With HSE06 on a learned potential's paths, we obtain for Sr_i diffusion in Sr3CoC3N3 (P6_3/m) (ion charge: 2, path: the easiest) a migration energy barrier of 0.87 eV.
With DFT-HSE06, we obtain for vacancy-assisted diffusion of substitutional F on N sites in boron nitride (P6_3/mmc) (hexagonal, +3 charge state) (remark: r2SCAN's barrier changed by -0.39 eV from the smaller supercell to the larger, so it may not be converged in the cell's size; The guest and the vacancy have formal charges of one sign, so they may repel, and be kept together only by the definition; At the highest saddle the closed shell isn't the lowest electronic state) an E_mig for 3D diffusion of 4.67 eV.